## Ca5ZnO6 in No. 12
the study of doping limits (r2SCAN, against HSE06's band edges) results
n-type doping limit below the conduction-band bottom: 1.53 eV
p-type doping limit above the valence-band top: 0.74 eV

## (100) Ti3TaC4 surface in No. 221
the study of adsorption in HSE06+D4 (starting from r2SCAN's structures) results
adsorption energy of H by HSE06+D4: -0.39 eV
adsorption energy of N by HSE06+D4: 0.00 eV
adsorption energy of H less that of N by HSE06+D4: -0.40 eV

## Ca24MnRu5O36 in No. 147
DFT-r2SCAN results
volume: 12.6 Å³ per atom

## Tl2Cu2SnTe4 in No. 72
r2SCAN+rVV10 results
volume: 29.6 Å³ per atom

## Hf2Ti3Ge4 in P21/c
DFT-r2SCAN results
mean energy of a set of vacancies: 2.20 eV

## In9As8N in No. 1
DFT-HSE06 results
computed band gap: 0.00 eV

## Ba3MnNb2O9 (barium manganese niobate) in No. 164
r2SCAN+U results
density: 6.27 g/cm³
energy above competing phases: -59 meV/atom
lab value: density = 6.337 g/cm³ (perovskite, theoretical density from lattice constants)

## (001) Hf2AgN surface in No. 63
DFT-r2SCAN results
surface energy: 1.72 J/m²

## chalcopyrite-type CuPN2
HSE06+D3 results
net magnetic moment: 0.00 μB per atom

## Hf5ZrN6 in No. 12, single rhodium impurity atom
DFT-r2SCAN results
heat of solution of Rh: 1.24 eV
heat of solution of Rh at saturation: 1.76 eV
change of volume by one atom of Rh: 3.3 Å³

## Pd12SnBi3 in No. 123
DFT-r2SCAN results
volume: 17.0 Å³ per atom

## TiPt3Cu2 in No. 65
r2SCAN, from the Fermi surface results
mean plasma frequency: 4.52 eV

## ZrMoCr in No. 74
DFT-r2SCAN results
shear modulus: 55 GPa
Young's modulus: 147 GPa

## PbSi29N40 in No. 6
DFT-r2SCAN results
net magnetic moment: 0.00 μB per atom

## YZrRu2 in No. 123
r2SCAN+rVV10 results
density: 8.71 g/cm³
energy above competing phases: -4 meV/atom
cohesive energy: 6.47 eV/atom
states at Fermi level: 0.37 per eV per atom

## (001) Ba2HgO2Cl2 surface in No. 12, against: GaAs
r2SCAN+rVV10 results
semilocal ionisation energy: 5.72 eV
semilocal electron affinity: 1.79 eV